First-principles data

r²SCAN+rVV10 run on (110) ZnF2, top Zn atom (originally bonded to 5 F) carrying 2 CF3COO (the surface has 2 F fewer), simulation cell with a 1.65 nm² cross-section parallel to the surface (remark: a state may be metastable) finished: QTAIM charge of the Zn atom = 1.50 e, combined Bader charge of the ligands = -1.42 e, Δz(Zn), outward positive = 0.13 Å, smallest bond length linking the zinc atom to the surface = 2.02 Å, number of surface bonds retained by the Zn atom = 4